Calculations on Co4S3OCl4 (space group P3m1) with DFT-PBEsol (remark: doubtful) yield a directional harmonic mean hole mass ⟨1/mh*⟩⁻¹ of 2.486 m_e.